Calculated properties

dissociation of adsorbed NH3 into adsorbed NH2 and H on Ru(0001) with 1.9 preadsorbed Cp ligands per nm², 1.59 nm² of surface per periodic cell by r²SCAN+rVV10//rev-vdW-DF2 (remark: the same calculation in rev-vdW-DF2 missed its lab check on clean surfaces' barriers; any barrier to entering the layer is left out) -> energy of the activated complex relative to the reactant in the gas phase 0.21 eV
the reaction C2H6* → C2H5* + H* on Mo(111) by RPBE//rev-vdW-DF2 -> energy of the activated complex relative to the reactant in the gas phase 0.93 eV
N2H4* dissociation to NH2NH* + H* on Cl/Rh(111) with 6.0 Cl atoms/nm², 1.01 nm² of surface per periodic cell by r²SCAN+rVV10//rev-vdW-DF2 (remark: the same calculation in rev-vdW-DF2 missed its lab check on clean surfaces' barriers; any barrier to entering the layer is left out; the slab's lower magnetic state isn't used) -> energy of the activated complex relative to the reactant in the gas phase -0.72 eV